Calculated properties

Task: estimate the DFT-r2SCAN result for Sc3Zn2Al2 (C2/m).
Answer: unscreened plasma energy of free electrons 2.84 eV, least unscreened plasma energy over polarisations 2.67 eV, lowest plasmon 13.99 eV, sunlight absorbed by an opaque piece 44 %, daylight through a 10 nm film 23 % and width of hyperbolic range 0.00 eV

Task: estimate the DFT-r2SCAN result for Sr5In4 (C2/m).
Answer: unscreened plasma energy of free electrons 2.24 eV, least unscreened plasma energy over polarisations 1.61 eV, lowest plasmon 10.11 eV, plasmonic quality −ε1/ε2 at 633 nm 0.35, sunlight absorbed by an opaque piece 47 % and daylight through a 10 nm film 39 %

Q: What does DFT-r2SCAN give for YSc3Ni8 (P3m1)?
A: The unscreened plasma energy of free electrons is 2.46 eV, the least unscreened plasma energy over polarisations is 2.16 eV, the lowest plasmon is 9.44 eV, the plasmonic quality −ε1/ε2 at 633 nm is 0.19, the sunlight absorbed by an opaque piece is 36 % and the daylight through a 10 nm film is 18 %.

Task: estimate the DFT-r2SCAN result for Ca5Cu3 (I4/mcm).
Answer: unscreened plasma energy of free electrons 3.20 eV, least unscreened plasma energy over polarisations 3.02 eV, lowest plasmon 9.60 eV, plasmonic quality −ε1/ε2 at 633 nm 1.3, sunlight absorbed by an opaque piece 29 % and daylight through a 10 nm film 48 %